Formula, Symmetry, Case, Functional, Remark, Result
monoclinic Hf₂VTe₆, C2/m, -, optB88-vdW, -, N(E) within ~0.2 eV of EF 0.634 states/eV per atom; near-EF spin polarization 68.32 %; maximum local spin moment 1.875 μB
tetragonal HfRu₂Cu, P4/mmm, under 12 GPa, DFT (LDA), doubtful, avg. Fermi velocity vF 3.597 10⁵ m/s
B5Al3PSb7, Pmm2, -0.8% uniaxial strain along [100], DFT (r2SCAN), -, N(E) within ~0.4 eV of EF 0.065 states/eV per atom; energy relative to the unstrained structure 0.607 meV per atom; tension-positive uniaxial stress -1.066 GPa
LaPdPb2, Cmcm, -, HSE12+SOC, "doubtful: the k-mesh, or the interpolation on it, may be too coarse", N(E) within ~0.2 eV of EF 0.341 states/eV per atom
orthorhombic Pb₂SnNb₃O₉, Cmmm, -, MACE-MPA-0 (machine-learned potential), without LO-TO splitting, highest phonon wavenumber at q = 0 (without LO–TO splitting) 492 cm-1
tetragonal Ca₂MgHgBi₄, I4̄m2, -, DFT (PBEsol), -, E_f -0.51 eV atom⁻¹
tetragonal Zn₂InSb₂, I4/mmm, "+2.4% biaxial strain parallel to (110), zero out-of-plane strain", PET-MAD-S 1.6 (machine-learned potential), -, energy relative to the unstrained structure 6.060 meV per atom; ⟨σ∥⟩ (tension positive) 1.502 GPa
LaYIn2O6, P4/mmm, -, MACE-MPA-0 (machine-learned potential), without LO-TO splitting, highest phonon wavenumber at q = 0 (without LO–TO splitting) 736 cm-1
monoclinic Fe₃Pt₈, C2/m, -, EAM (force field), -, Voigt–Reuss–Hill shear modulus 72.75 GPa; Young's modulus E in the Hill approximation 200.4 GPa; Hill-averaged Poisson ratio 0.377; polycrystalline longitudinal sound velocity 4.416 km s⁻¹; S-wave velocity of the polycrystalline material 1.961 km s⁻¹; Debye temperature (elastic) 274.7 K
orthorhombic MgCd₅Se₆, C222, -, RS-DDH, -, theoretical direct band gap 1.774 eV
tetragonal Ta₂NbMo₃, I4/mmm, I4/mmm atomic arrangement with 56% mixed pairs, PET-OMat-S (machine-learned potential), -, volume 16.9 Å³/atom
monoclinic Pt₃Co₄Ni, Pm, -, DFT (PBEsol), doubtful, N(E) within ~0.2 eV of EF 1.039 states/eV per atom